First-principles data

GGA-PBEsol gives the band of the antisymmetric Mo-Cl stretch of Cl bonded to Mo (one mode per cell) at the reacting site before the step O-MoCl4* + N2H4 → O-MoCl3(NHNH2)* + HCl (earlier: MoCl5 binds at O-H and loses Cl as HCl) on hydroxylated α-cristobalite SiO2(101) (single silanols, 4.9 OH/nm²) (in-plane cell area of 1.6 nm²) (remark: such values missed their lab check in r2SCAN+rVV10) a band position (harmonic approximation) of 435 cm⁻¹.

HSE06 ΔSCF on r²SCAN+rVV10 geometries gives a C atom (in C2H3O2; bonded to 3 H and C) of reacted acetic acid (split into C2H3O2 (on Hf) and H (on O)) on bare amorphous HfO2 (coverage 0.84 per nm²) (remark: its lab check passed, but had no case like this; one small patch, and a learned potential made the glass; other products may be lower) a C 1s core-level binding energy (CLBE, from the surface's pre-adsorption vacuum level, aligned to one measured peak) of 290.59 eV.